Calculated properties

* gaseous AlH(NiPr2), name: (diisopropylamido)hydridoaluminium: ωB97M-V//ωB97X-D3(BJ) Al 3p character of the excess-electron orbital in the relaxed anion 49 %, Al 3s character of the excess-electron orbital in the relaxed anion 33 %, H 1s character of the excess-electron orbital in the relaxed anion 11 %, root-mean-square radius of the excess electron's orbital at the optimized anion geometry 2.0 Å
* a-Si3N4 slab terminated by NH2 (4.3 nm⁻²) and NH (4.3 nm⁻²), reaction [CHO2]* + Mo(CO)6 → [CHO2]Mo(CO)5* + CO at a full inhibitor layer of HCOOH (bound by HCOOH + NH2* → CHO2* + NH3; 4.3 per nm²), less one molecule per cell,, 1.16 nm² cell: ωB97M-V//r2SCAN+rVV10 (remark: not checked against measurements; its edge-sharing tetrahedra may be unusually reactive; one patch of a glass that a learned potential made; the slab has a lower form) transition-state energy relative to the separated reactants 0.56 eV, surface reaction barrier starting from the adsorbed state 1.28 eV, energy of the adsorbed products relative to the separated reactants -0.12 eV, overall reaction energy, separated reactants to separated products 0.13 eV
* gas-phase reaction SiCl(CH3)3 + Si(CH3)(OSiH3)3 → Si(CH3)4 + SiCl(OSiH3)3, second reactant: a molecular model of a methyl; surface modeled: a low-k organosilicate: PBE0-D3(BJ)//ωB97X-D3(BJ) (remark: not checked against measurements) enthalpy of reaction at 298 K 23.1 kJ/mol
* a shorted capacitor of wurtzite Al0.67Sc0.33N (0001) on Ti-ended TiN(111) and under Al(111), 8 cation planes thick, ordered alloy with zigzag chains of the rarer cation, rock-salt TiN and fcc Al strained to fit the film, abrupt single-domain model, polarized away from the top interface, at the interface that the polarization points toward: r2SCAN+rVV10 (remark: not checked against measurements; the bottom electrode is strained by up to 5.6%; an electrode reconstructed) interlayer spacing between the last cation layer of the film and the first electrode layer 2.61 Å, buckling of the first electrode layer 0.21 Å, QTAIM charge per unit area on the closer half of the electrode -0.08 e/nm², Bader atomic charge averaged over the film's outermost N atoms -2.23 e, Δz_max of the film's N beyond its outermost cations -0.51 Å
* Al, Ta_{Al}: RPBE (remark: the same calculation in PBEsol missed its lab check) relaxation volume ΔV_rel 0.0 Å3, biaxial strain coefficient of the formation energy, (111) plane, tensile strain positive 0 meV/%, dE_f/dε (uniaxial stress ∥ [100], tensile ε > 0) 0 meV/%
* O-vacancy defect near the interface of an amorphous Al2O3 film on amorphous In3GaZn2O8, 0.4 Å into the amorphous In3GaZn2O8 from interface 1, total charge 0, reaction: the O vacancy + H2 → 2 H on its cations: r2SCAN+rVV10 (remark: one path at one site in one model; not checked against measurements) EIS relative to neutral site + H2(g) 0.21 eV, saddle-point energy relative to the neutral site and H2 at infinite separation 0.93 eV, formation energy of the final state from the neutral site and gas-phase H2 -0.33 eV
* hexagonal NbN in P-6m2, #187, H_{i}, most stable site, H next to 3 Nb and 6 N: r²SCAN (remark: rough, from a coarse k-mesh) relaxation volume ΔV_rel 2.6 Å3
* rs-MgO (16-f.u. supercell, 8 Mg replaced with Sr), one quasi-random cell, stress-free, space group P1, pseudocubic axes a ≤ b ≤ c: r2SCAN+rVV10 (remark: this method missed its lab check) soft-mode frequency along the a axis 224 cm^-1, polar soft-mode frequency ωSM along b 100 cm^-1, ω_soft (E ∥ c) 92 cm^-1, fractional soft-mode contribution to ε_ion along a 0.14, relative contribution of the soft mode to the lattice dielectric constant along b 0.11, relative contribution of the soft mode to the lattice dielectric constant along c 0.06
* OH-terminated amorphous SiO2 (4.1 OH nm⁻²), reaction [C2H3O2]* + Zr(NMe2)4 → NMe2* + [C2H3O2]Zr(NMe2)3 (Zr(NMe2)4 = tetrakis(dimethylamido)zirconium) at a full inhibitor layer of acetic acid (bound by AcOH + OH* → C2H3O2* + H2O; 3.4 per nm²), less one molecule per cell,, 1.45 nm² cell: rev-vdW-DF2//r2SCAN+rVV10 (remark: not checked against measurements; one patch of a glass that a learned potential made; the slab has a lower form) energy of the adsorbed products relative to the separated reactants -0.75 eV, overall reaction energy, separated reactants to separated products -0.67 eV
* rutile TiO2 in P42/mnm, P on O's site: r²SCAN (remark: this charge state isn't settled) dNN(P–O) at q = +7 1.51 Å, Δr(P) from the lattice site, q = +7 2.64 Å, dNN(P–O) at q = +5 1.57 Å, Δr(P) from the lattice site, q = +5 1.58 Å, dNN(P–Ti) at q = -1 2.32 Å, Δr(P) from the lattice site, q = -1 0.64 Å
* pair of neutral Cr and Hg atoms in vacuum, lowest electronic state found, spin-unrestricted: scalar-relativistic r2SCAN expectation value of the total spin-squared operator S² at r = 1.3 Å 12.01, expectation value of the total spin-squared operator S² at r = 1.4 Å 12.02, expectation value of the total spin-squared operator S² at r = 1.5 Å 12.02, expectation value of the total spin-squared operator S² at r = 1.6 Å 12.01, expectation value of the total spin-squared operator S² at r = 1.8 Å 12.01, expectation value of the total spin-squared operator S² at r = 2 Å 12.01
* Hf-doped wurtzite Al0.67Sc0.33N with Hf on 6.25% of cation sites and charge-compensating vacancies on 2.08% of cation sites, stress-free, one quasi-random Al28Sc16Hf3N48 cell, single domain: r2SCAN+rVV10 piezoelectric tensor component e33 at fixed internal coordinates -0.46 C m⁻², internal-strain part of the piezoelectric stress constant e33 3.16 C m⁻², clamped-ion elastic constant C33 358 GPa
* gaseous RuCp, name: (cyclopentadienyl)ruthenium: r2SCAN-D4//ωB97X-D3(BJ) (remark: not checked against measurements) ionization energy (adiabatic) 5.74 eV, EA (vertical) 0.61 eV
* adatom-bearing Mo(110), reaction Mo* + 3 Hhfac(g) → Mo(hfac)3(g) + 1.5 H2(g) at the added Mo atom (originally bonded to 4 Mo), 1.75 nm² cell: RPBE//r2SCAN+rVV10 (remark: not checked against measurements) ΔE_rxn per atom removed (overall reaction) -1.19 eV
* Y-doped rocksalt GaN with 33.3% of the cation sites substituted, stress-free, one quasi-random Ga32Y16N48 cell: GGA-PBEsol (remark: not checked against measurements) lattice constant a 4.546 Å
* cubic Si in Fd-3m, #227, substitutional In on the Si site at the 30° Shockley partial dislocation, Burgers vector 1/6⟨112⟩, line along ⟨110⟩, glide plane (111), core structure: glide set, with its core atoms paired along the line, one defect per 15.4 Å of line: r²SCAN distance between indium and its closest atom in the bulk, charge -1 2.51 Å, q_Löwdin(In), bulk, defect charge -1 -0.07 e
* the gas-phase reaction In(NEtMe) → InH + MeN=CHMe: ωB97M(2)//PBE0-D3(BJ) (remark: not checked against measurements; the saddle lies below the separated products) one-step enthalpic barrier at 298 K 122.9 kJ/mol
* gas-phase dissociative electron attachment e⁻ + TiCl3(SMe) → TiCl2(SMe) + Cl⁻: CCSD(T)//ωB97X-D3(BJ) (remark: not checked against measurements; some of this molecule's thresholds have a large triples correction) thermochemical onset at 0 K 0.67 eV
* zircon (ZrSiO4), V_{Si}, charge -3, spin 1/2, about Cs symmetry, nucleus: Zr with 8 O at 1.98 to 2.41 Å, 2.15 Å from the atom with the most spin: HSE06 (remark: this charge is never the stable one; the isotropic part is numerically unsure by about 3 MHz; the isotropic part lacks core polarization) ⁹¹Zr principal hyperfine coupling constant of smallest magnitude -1.47 MHz, intermediate-magnitude principal value of the ⁹¹Zr hyperfine tensor -2.13 MHz, A(⁹¹Zr) principal value (largest in magnitude) -7.61 MHz
* borophosphosilicate glass with three B and two P to 14 Si (modelled as Si28B6P4O75), one HCl molecule, at one cell's bottleneck, centred 1.49 Å from the nearest atom of the undisturbed glass, closest contact H to O 1.97 Å, at the transition state: r2SCAN+rVV10 (remark: the glass is a bond-switching model; for the intact gas, which may also react with the glass; the gas reacts beyond the saddle) harmonic wavenumber ν̃ of the highest-frequency guest mode in a rigid glass matrix 2690 cm^-1, 2nd highest harmonic frequency of the guest (host atoms fixed) 550 cm^-1, 3rd highest harmonic frequency from the guest-only partial Hessian 290 cm^-1, 4th largest harmonic wavenumber of the guest species with the host immobilized 260 cm^-1, 5th largest harmonic wavenumber of the guest species with the host immobilized 140 cm^-1
* isolated Na atom on suspended graphene with a 555-777 reconstructed double vacancy: HSE06+rVV10 on r2SCAN+rVV10 geometries (remark: the same calculation in r2SCAN+rVV10 missed its lab check) binding strength at the deepest site, measured from the isolated atom (positive if bound) 2.23 eV, energy at the top of the pass-through barrier, relative to the atom far from the sheet 6.82 eV, energy relative to an adatom on the pristine sheet at its deepest site -1.43 eV, energy at the through-sheet saddle point with respect to an adatom on the defect-free sheet 7.62 eV
* the gas-phase ion-pair formation e⁻ + MoHF2 → MoF2⁺ + H⁻ + e⁻: PBE0-D3(BJ)//ωB97X-D3(BJ) (remark: not checked against measurements) thermochemical onset at 0 K 10.79 eV
* nitrided SiO2 on Si0.75Ge0.25(110) strained to Si, model's only Si atom bonded to three Ge and one Si in the Si0.75Ge0.25 in a stack: PBEsol on HSE06 geometries (remark: atoms' shifts narrowly missed their lab check; one small model of the interface; the frozen core made Si's shifts 12% too large in test molecules) initial-state Si 2p binding-energy shift (relative to the mean line inside the Si0.75Ge0.25) 0.08 eV
* Ca-doped SrTiO3 perovskite (4 Ca replacing Sr per 8 f.u.), one quasi-random cell, (001) film at -3% biaxial strain, space group P42mc, pseudocubic axes a ≤ b, single domain at 0 K and fixed strain: GGA-PBEsol (remark: the same calculation in r2SCAN+rVV10 missed its lab check; the perovskite cell's tilts and polarity may come from its cation order; for one orientation of the dopants; the cell is polar, so this may be a frozen ferroelectric's response; omits the quantum motion that keeps real SrTiO3 non-polar) effective out-of-plane k value over ±1 MV/cm 27.0, field-induced polarization perpendicular to the film at 1 MV/cm, for the stiffer field polarity 2.25 μC/cm2, out-of-plane energy storage density at 1 MV/cm (stiffer polarity) 1.12 J/cm³